* periodic (111) heterostructure of alternating CaTiO3 and CaHfO3 perovskite layers, 3 and 1 cation planes in turn, stress-free, space group P21/c, pseudocubic axes a ≤ b ≤ c: PBEsol on r2SCAN+rVV10 geometries (remark: not checked against measurements) average BEC of Hf along a 6.37 e, average Born effective charge of Hf along the b axis 6.38 e, mean cc component of the Born effective charge tensor of Hf 6.38 e, average BEC of O along a -3.00 e, average Born effective charge of O along the b axis -3.00 e, mean cc component of the Born effective charge tensor of O -3.00 e